Calculated properties

## a-Si3N4 whose surface holds 4.3 F and 4.3 NH per nm², B atom (bonded to 3 Cl, and to N of the surface) of intact adsorbed BCl3, coverage 0.86 per nm²
HSE06 ΔSCF on r²SCAN+rVV10 geometries results
remark: not checked against measurements; one small patch, and a learned potential made the glass; the surface is metastable, as it has a lower form
B 1s BE shift from B with 3 bonded Cl neighbors in BCl3 vapor: -2.90 eV